First-principles data

Ge1 Ni2 Pt2 Si3 (Pm), uniaxial strain ε = +1.5% along [010] by r2SCAN => N(E) within ~0.2 eV of EF 0.218 states/eV per atom